compound & space group & system & theory & remark & result & experiment \\
\hline
LiMnPO5 & P-1 & neutral Mn vacancy (site 2 of 2), 32-atom cell & PBEsol & - & calculated largest spacing between adjacent energy levels near the Fermi level 0.422 eV; calculated energy separation between the highest filled and lowest empty states 0.422 eV & - \\
AgAuAl$_2$O$_4$ & C2/m & - & PBEsol & - & average electron effective mass 0.66 mₑ & - \\
Mg$_3$VRh$_4$ & P4/mmm & - & PBEsol & - & formation energy per atom -0.42 eV/atom & - \\
LiSrP & P-6m2 & (11-20) surface, 10.6 Å film & HISS & - & VBM depth below vacuum 3.46 eV & - \\
La$_2$GeI$_2$ & - & Se$_{\mathrm{I}}$ in a sheet, substituted fraction x = 1/14 & vdW-DF3-opt1 & doubtful: it includes the strain energy of another functional's geometry & ΔE$_{sub}$ 0.90 eV & - \\
Cr3Si-type Nb$_3$Pt & - & Ru$_{\mathrm{Nb}}$, substituted fraction x = 1/24 & MACE-MPA-0 (machine-learned potential) & - & ΔE$_{sub}$ 0.23 eV & - \\
Pt4NiCo5 & Cmmm & - & HSE06 & - & DOS near E$_F$ (about ±0.4 eV) 0.281 states/eV per atom; spin polarisation in the vicinity of the Fermi level -31.43 %; max. atomic spin moment m$_s$ 2.434 μ_B & - \\
In6P3As2Sb & P1 & neutral P-on-As antisite (site 1 of 2), 36-atom cell, from the pure elements & HSE06 & doubtful: it includes the strain energy of another functional's geometry & formation energy E$_f$ 0.06 eV & - \\
La3Zn2 & I4/mmm & (101) surface, 3.7 Å film & r²SCAN+rVV10 & - & surface formation energy 1.06 J m⁻² & - \\
Ni$_5$Cu$_3$In$_4$ & P3m1 & Au$_{\mathrm{Cu}}$ (next to 5 In and 9 Ni), substituted fraction x = 1/9 & GAM & doubtful: it includes the strain energy of another functional's geometry & ΔE$_{sub}$ 0.29 eV & - \\
YScIn$_2$N$_4$(1 0 0) surface & I$\bar{4}$m2 & d$_{slab}$ = 7.1 Å & N12-SX & - & VBM depth below vacuum 4.05 eV & - \\
Al$_5$N$_3$O$_3$ & Pmm2 & - & AM05 & - & calculated largest spacing between adjacent energy levels near the Fermi level 3.390 eV; calculated energy separation between the highest filled and lowest empty states 3.390 eV & - \\
Ba$_5$Sr$_2$ & R$\bar{3}$m & - & r2SCAN & - & cell parameter a 7.063 Å; unit cell dimension c 30.24 Å; density ρ 3.286 g/cm³; mean NN distance 4.271 Å; min. internuclear distance 4.254 Å & - \\
Rh2O3(II)-type Fe2O3 & Pbcn & (100) surface, 6.9 Å film & PBEsol & doubtful & vacuum work function 4.67 eV & Fe2O3 (R-3c): work function = 5.4 eV (average for clean surface) \\
Na$_5$NpO$_6$ & C2/m & neutral Vac$_{\mathrm{Na}}$ (site 2 of 3), 36-atom host supercell & PBEsol+U+D3(BJ)-ATM & - & cell spin magnetic moment 0.976 μ_B; max. atomic spin moment m$_s$ 0.083 μ_B & - \\
ScBiO$_3$(0 0 1) surface & P2$_1$/c & d$_{slab}$ = 3.8 Å & PBEsol & - & CBM depth below vacuum 2.13 eV & - \\
InGeS$_3$ & C2/m & free-standing 2D crystal, 2 monolayers & MS-PBEl & - & VBM depth below vacuum 5.62 eV & - \\
α-UB$_2$C(0 0 1) surface & - & d$_{slab}$ = 4.1 Å & SG4 & - & DOS near E$_F$ (about ±0.2 eV) 1.495 states/eV per atom & - \\
Ti5Zn2Al & I4/mmm & - & PBEsol & - & elastic stiffness constant C$_{33}$ 162.7 GPa; elastic stiffness constant C$_{44}$ 97.87 GPa; isotropic Poisson ratio (VRH) 0.290; longitudinal wave velocity of the polycrystalline aggregate 6.112 km s⁻¹; transverse wave speed c$_T$ in a polycrystalline solid 3.326 km s⁻¹; θ$_D$^el 443.3 K & - \\
Au3Zn2Cu6 & C2/m & - & BLYP & doubtful: it includes the strain energy of another functional's geometry & mixing energy relative to Au$_3$Cu$_8$ and Au$_3$Zn$_8$ in the C2/m structure -45.64 meV per atom & - \\
fluorite-type platinum dialuminide & - & Cd$_{\mathrm{Pt}}$, substituted fraction x = 1/16 & PBEsol & doubtful & ΔE$_{sub}$ 2.90 eV & - \\
Ga$_3$AlAs$_3$Sb(11$\bar{2}$0) surface & R3m & d$_{slab}$ = 6.1 Å & HSE06 & - & calculated band gap 0.74 eV & - \\
Sb4Te3 & R-3m & Zr substituting for Sb (6-fold site), 1 in 16 & HSE06 & - & calculated energy separation between the highest filled and lowest empty states 0.000 eV & - \\
Ti$_5$Ru$_4$Rh(1 1 0) surface & P4/mmm & d$_{slab}$ = 4.3 Å & HSE06 & - & calculated band gap 0.00 eV & - \\